Compound & System & Theory & QTAIM charge of the reacting W atom at the transition state [e] & QTAIM charge of the reacting C atom at the transition state [e] & QTAIM charge of the reacting H atom at the transition state [e] \\
\hline
bare W(110) & reaction thiophene → C4H3S* + H* (by C-H scission), 1.13 nm² cell & r2SCAN+rVV10 & 0.32 & -0.44 & -0.11 \\